{"compound": "gaseous SnI2", "system": "name: tin diiodide", "method": "ωB97X-D3(BJ)", "Hirshfeld charge on the Sn atom [e]": 0.35, "Hirshfeld charge on each I atom [e]": -0.17}
{"compound": "gaseous SnFBr3⁺", "system": "doublet, cation of: tribromofluorotin", "method": "ωB97X-D3(BJ)", "Hirshfeld charge on the Sn atom [e]": 0.70, "Hirshfeld charge on the F atom [e]": -0.21, "least positive Hirshfeld charge on one Br atom [e]": 0.10, "most positive Hirshfeld charge on one Br atom [e]": 0.21, "Hirshfeld spin population on the Sn atom": 0.01, "Hirshfeld spin population on the F atom": 0.00}
{"compound": "gaseous SnCl⁺", "system": "singlet, cation of: tin monochloride", "method": "ωB97X-D3(BJ)", "Hirshfeld charge on the Sn atom [e]": 1.03, "Hirshfeld charge on the Cl atom [e]": -0.03}
{"compound": "gaseous SnCl3(StBu)", "system": "name: (tert-butanethiolato)trichlorotin", "method": "ωB97X-D3(BJ)", "Hirshfeld charge on the Sn atom [e]": 0.50, "Hirshfeld charge on each Cl atom [e]": -0.17, "Hirshfeld charge on the tert-butanethiolato ligand [e]": 0.01}
{"compound": "gaseous SnH3(NCO)", "system": "name: trihydrido(isocyanato)tin", "method": "ωB97X-D3(BJ)", "Hirshfeld charge on the Sn atom [e]": 0.54, "Hirshfeld charge on each H atom [e]": -0.07, "Hirshfeld charge on the isocyanato ligand [e]": -0.33}
{"compound": "gaseous SnF4", "system": "name: tin tetrafluoride", "method": "ωB97X-D3(BJ)", "Hirshfeld charge on the Sn atom [e]": 0.98, "Hirshfeld charge on each F atom [e]": -0.25}
{"compound": "gaseous SnH3(SiMe3)⁺", "system": "doublet, cation of: trihydrido(trimethylsilyl)tin", "method": "ωB97X-D3(BJ)", "Hirshfeld charge on the Sn atom [e]": 0.52, "Hirshfeld charge on each lone H on the central Sn [e]": -0.03, "Hirshfeld charge on the trimethylsilyl ligand [e]": 0.58, "Hirshfeld spin population on the Sn atom": 0.42, "Hirshfeld spin population on each lone H on the central Sn": 0.03, "Hirshfeld spin population on the trimethylsilyl ligand": 0.48}
{"compound": "gaseous Sn(OAc)⁻", "system": "triplet, rearranged, anion of: (acetato)tin", "method": "ωB97X-D3(BJ)", "Hirshfeld charge on the Sn atom [e]": -0.42, "Hirshfeld spin population on the Sn atom": 1.89}
{"compound": "gaseous SnEt3⁺", "system": "singlet, cation of: triethyltin", "method": "ωB97X-D3(BJ)", "Hirshfeld charge on the Sn atom [e]": 0.80, "Hirshfeld charge on each ethyl ligand [e]": 0.07}
{"compound": "gaseous Sn(SiH3)3", "system": "name: tris(silyl)tin", "method": "ωB97X-D3(BJ)", "Hirshfeld charge on the Sn atom [e]": 0.09, "Hirshfeld charge on each silyl ligand [e]": -0.03, "Hirshfeld spin population on the Sn atom": 0.72, "Hirshfeld spin population on each silyl ligand": 0.10}
{"compound": "gaseous SnO2⁺", "system": "doublet, cation of: tin dioxide", "method": "ωB97X-D3(BJ)", "Hirshfeld charge on the Sn atom [e]": 1.28, "least positive Hirshfeld charge on one O atom [e]": -0.25, "most positive Hirshfeld charge on one O atom [e]": -0.04, "Hirshfeld spin population on the Sn atom": 0.03, "lowest Hirshfeld spin population on one O atom": 0.00, "highest Hirshfeld spin population on one O atom": 0.97}
{"compound": "gaseous SnH3(NH2)⁺", "system": "doublet, cation of: amidotrihydridotin", "method": "ωB97X-D3(BJ)", "Hirshfeld charge on the Sn atom [e]": 0.67, "Hirshfeld charge on each lone H on the central Sn [e]": -0.02, "Hirshfeld charge on the amido ligand [e]": 0.39, "Hirshfeld spin population on the Sn atom": 0.03, "Hirshfeld spin population on each lone H on the central Sn": 0.02, "Hirshfeld spin population on the amido ligand": 0.94}
{"compound": "gaseous SnHMe3⁺", "system": "doublet, cation of: hydridotrimethyltin", "method": "ωB97X-D3(BJ)", "Hirshfeld charge on the Sn atom [e]": 0.68, "Hirshfeld charge on the lone H on the central Sn [e]": -0.04, "least positive Hirshfeld charge on one methyl ligand [e]": 0.03, "most positive Hirshfeld charge on one methyl ligand [e]": 0.30, "Hirshfeld spin population on the Sn atom": 0.18, "Hirshfeld spin population on the lone H on the central Sn": 0.01}
{"compound": "gaseous SnF3(OH)⁻", "system": "doublet, anion of: trifluoro(hydroxo)tin", "method": "ωB97X-D3(BJ)", "Hirshfeld charge on the Sn atom [e]": 0.45, "least positive Hirshfeld charge on one F atom [e]": -0.40, "most positive Hirshfeld charge on one F atom [e]": -0.36, "Hirshfeld charge on the hydroxo ligand [e]": -0.30, "Hirshfeld spin population on the Sn atom": 0.62, "lowest Hirshfeld spin population on one F atom": 0.05}
{"compound": "gaseous Sn(hmds)2", "system": "name: bis(bis(trimethylsilyl)amido)tin", "method": "ωB97X-D3(BJ)", "Hirshfeld charge on the Sn atom [e]": 0.45, "Hirshfeld charge on each bis(trimethylsilyl)amido ligand [e]": -0.23}
{"compound": "gaseous SnMe3(NEt2)⁻", "system": "doublet, anion of: (diethylamido)trimethyltin", "method": "ωB97X-D3(BJ)", "remark": "the ion is at best metastable", "Hirshfeld charge on the Sn atom [e]": 0.28, "least positive Hirshfeld charge on one methyl ligand [e]": -0.31, "most positive Hirshfeld charge on one methyl ligand [e]": -0.25, "Hirshfeld charge on the diethylamido ligand [e]": -0.47, "Hirshfeld spin population on the Sn atom": 0.47, "lowest Hirshfeld spin population on one methyl ligand": 0.01}
{"compound": "gaseous SnCl2(NEt2)", "system": "name: dichloro(diethylamido)tin", "method": "ωB97X-D3(BJ)", "Hirshfeld charge on the Sn atom [e]": 0.31, "least positive Hirshfeld charge on one Cl atom [e]": -0.30, "most positive Hirshfeld charge on one Cl atom [e]": -0.28, "Hirshfeld charge on the diethylamido ligand [e]": 0.27, "Hirshfeld spin population on the Sn atom": 0.01, "lowest Hirshfeld spin population on one Cl atom": 0.00}
{"compound": "gaseous Sn(SH)2", "system": "name: bis(sulfanyl)tin", "method": "ωB97X-D3(BJ)", "Hirshfeld charge on the Sn atom [e]": 0.32, "Hirshfeld charge on each sulfanyl ligand [e]": -0.16}
{"compound": "gaseous SnOF2⁺", "system": "doublet, cation of: difluorooxotin", "method": "ωB97X-D3(BJ)", "Hirshfeld charge on the Sn atom [e]": 1.32, "Hirshfeld charge on the O atom [e]": -0.03, "Hirshfeld charge on each F atom [e]": -0.15, "Hirshfeld spin population on the Sn atom": 0.03, "Hirshfeld spin population on the O atom": 0.98, "Hirshfeld spin population on each F atom": 0.00}
{"compound": "gaseous SnMe2(iPr)⁺", "system": "singlet, cation of: isopropyldimethyltin", "method": "ωB97X-D3(BJ)", "Hirshfeld charge on the Sn atom [e]": 0.82, "Hirshfeld charge on each methyl ligand [e]": 0.03, "Hirshfeld charge on the isopropyl ligand [e]": 0.12}
{"compound": "gaseous Sn(OMe)4⁻", "system": "doublet, anion of: tetramethoxotin", "method": "ωB97X-D3(BJ)", "Hirshfeld charge on the Sn atom [e]": 0.51, "least positive Hirshfeld charge on one methoxo ligand [e]": -0.39, "most positive Hirshfeld charge on one methoxo ligand [e]": -0.36, "Hirshfeld spin population on the Sn atom": 0.53, "lowest Hirshfeld spin population on one methoxo ligand": 0.04, "highest Hirshfeld spin population on one methoxo ligand": 0.20}
{"compound": "gaseous SnH3(vinyl)⁻", "system": "doublet, anion of: trihydrido(vinyl)tin", "method": "ωB97X-D3(BJ)", "remark": "the ion is at best metastable", "Hirshfeld charge on the Sn atom [e]": -0.06, "least positive Hirshfeld charge on one lone H on the central Sn [e]": -0.21, "most positive Hirshfeld charge on one lone H on the central Sn [e]": -0.16, "Hirshfeld charge on the vinyl ligand [e]": -0.41, "Hirshfeld spin population on the Sn atom": 0.53, "lowest Hirshfeld spin population on one lone H on the central Sn": 0.00}
{"compound": "gaseous SnCl2(NH2)2⁻", "system": "doublet, anion of: diamidodichlorotin", "method": "ωB97X-D3(BJ)", "Hirshfeld charge on the Sn atom [e]": 0.34, "Hirshfeld charge on each Cl atom [e]": -0.43, "Hirshfeld charge on each amido ligand [e]": -0.24, "Hirshfeld spin population on the Sn atom": 0.54, "Hirshfeld spin population on each Cl atom": 0.12, "Hirshfeld spin population on each amido ligand": 0.11}
{"compound": "gaseous Sn(OH)2", "system": "name: dihydroxotin", "method": "ωB97X-D3(BJ)", "Hirshfeld charge on the Sn atom [e]": 0.51, "least positive Hirshfeld charge on one hydroxo ligand [e]": -0.26, "most positive Hirshfeld charge on one hydroxo ligand [e]": -0.25}